Within r2SCAN on HSE06 geometries, Re on Si's site in β-Si3N4 (space group P63/m) (charge 0, spin 1/2, about Cs symmetry, nucleus: N with 2 Si at 1.69 to 1.71 Å and 1 Re at 1.92 Å, 1.92 Å from the atom with the most spin, mean of 2 alike) (remark: in a test radical the isotropic part was over 25% off the all-electron value) is found to have an isotropic ¹⁴N hyperfine coupling a of 3.42 MHz and an axial ¹⁴N hyperfine coupling b (A∥ = a + 2b) of 5.16 MHz.
Within r2SCAN on HSE06 geometries, a vacant aluminum site paired with gallium substituting for aluminum (VAl–GaAl) in wurtzite AlN (charge -1, spin 1, about C1 symmetry, nucleus: N with 3 Al at 1.87 to 1.89 Å, with the most spin) (remark: in a test radical the isotropic part was over 25% off the all-electron value) is found to have an isotropic ¹⁴N hyperfine coupling a of 25.2 MHz and an axial ¹⁴N hyperfine coupling b (A∥ = a + 2b) of 17.5 MHz.
Calcium substituting for gallium paired with aluminum substituting for gallium (CaGa–AlGa) in hexagonal GaN (charge +1, spin 1, about C1 symmetry, nucleus: N with 3 Ga at 1.96 to 1.98 Å and 1 Ca at 2.26 Å, 3.84 Å from the atom with the most spin) was studied in DD-PBE0 on HSE06 geometries, where its isotropic ¹⁴N hyperfine coupling a equals 11.7 MHz, its axial ¹⁴N hyperfine coupling b (A∥ = a + 2b) equals 16.4 MHz, its quadrupole coupling eQVzz/h of ¹⁴N equals 3.45 MHz and its net spin on the atom (in its Voronoi cell) equals 0.689 electrons.
Within DD-PBE0 on HSE06 geometries, a vacant boron site paired with nitrogen on the boron site (VB–NB) in h-BN (at the measured lattice, charge -2, spin 1/2, about C1 symmetry, nucleus: N with 1 N at 1.42 Å and 2 B at 1.44 to 1.47 Å, 1.42 Å from the atom with the most spin) is found to have an isotropic ¹⁴N hyperfine coupling a of -1.66 MHz, an axial ¹⁴N hyperfine coupling b (A∥ = a + 2b) of 2.08 MHz, a quadrupole coupling eQVzz/h of ¹⁴N of 4.88 MHz and a net spin on the atom (in its Voronoi cell) of 0.031 electrons.